Simulation summary

Ca₅Al (Cmmm, no. 65) by r2SCAN → imaginary part of the interband dielectric function at 0.5 eV 70, imaginary part of the interband dielectric function at 0.75 eV 45, imaginary part of the interband dielectric function at 1 eV 30, imaginary part of the interband dielectric function at 1.25 eV 24, imaginary part of the interband dielectric function at 1.5 eV 15, imaginary part of the interband dielectric function at 2 eV 9.7
Ni₂CrO₂(BO₃) (Pbam, no. 55) by r2SCAN+U → m_h* along a 2.1 m0, hole effective mass along [001] 2.3 m0, m_h* along b 18 m0
Ce2Mg17Ru4 (I-42m) by r2SCAN → mean atomic volume 21.1 Å^3/atom
LaAgZn2Al (Imm2) by r2SCAN → 3d orbital population per Zn atom (occupied states) 10, DOS-weighted average of E − E_F over occupied Zn 3d states -7.31 eV, 3p orbital population per Al atom (occupied states) 2.9, DOS-weighted average of E − E_F over occupied Al 3p states -2.15 eV